InGa2AlO6 (P2_1/m) was studied in HSE, where its theoretical minimum direct band gap equals 4.24 eV.
Cs2Ba3Mn2Mo3O20 (I-4) was studied in r²SCAN, where its net magnetization equals 0.00 μB/atom.
Within r²SCAN, cubic Laves phase NdMg2 (remark: 4f moments left out) is found to have a net magnetization of 0.00 μB/atom.
In2Al2Si11C11O6 (P3m1) was studied in r2SCAN+rVV10, where its V/N equals 10.7 A^3/atom.
CsTh2Sb3 (P2_1/m) was studied in r2SCAN+rVV10, where its crystal density equals 7.09 g/cc and its cohesive energy per atom equals 4.53 eV per atom.
FeMoO4 (P2/c) was studied in r2SCAN+U, where its theoretical electronic band gap equals 1.24 eV.
CuAl2PN4 (Pnma) was studied in r²SCAN, where its theoretical minimum direct band gap equals 2.83 eV.
Within HSEsol, Ba23In16SnP32 (P2) (spin polarisation off) is found to have a theoretical electronic band gap of 1.67 eV.
Within r2SCAN+rVV10, KNbSe2 (Cm) is found to have a crystal density of 5.10 g/cc, a signed distance to the hull of all other phases (positive above) of 33 meV/atom and a cohesive energy per atom of 4.45 eV per atom.
Within HSE, Al2TeSe2 (Cc) is found to have a theoretical electronic band gap of 1.89 eV.
the (01-12) LiCuAl surface (P-3m1) was studied in r²SCAN, where its surface formation energy equals 1.04 J/m^2.
orthorhombic Y2Mo3O12 (Pbcn) was studied in r²SCAN, where its modulus of rigidity equals 16 GPa and its Young modulus equals 42 GPa.
Within r²SCAN, the (0001) Ru2Pt surface (R-3m) (remark: on (0001), next to Pt) is found to have an activation barrier E_a for dissociative adsorption of H2O(g) calculated with the r2SCAN functional of 1.01 eV, a DFT-r2SCAN reaction barrier for H2O dissociation from the adsorbed molecular precursor of 1.27 eV, an E_TS for H2O dissociation in r2SCAN of 1.01 eV and an E_FS(H2O dissociation, adjacent fragments, r²SCAN) of 0.79 eV.
Within r²SCAN, Ba2Rh2In (C2/c) is found to have a modulus of rigidity of 19 GPa and a Young modulus of 52 GPa.
the (101) Sn9Te10 surface (P4/mmm) was studied in r2SCAN+rVV10 (remark: perhaps lowered by a distortion), where its surface formation energy equals 0.33 J/m^2.
the (211) Hf2Ni surface (I4/mcm) (spin polarisation off) was studied in r²SCAN, where its E_vac − E_F equals 4.09 eV.